Calculated properties

Ti3AlN in Pm-3m; DFT-r2SCAN; ε″ (interband, 3 eV) 15; ε″ (interband, 5 eV) 6.3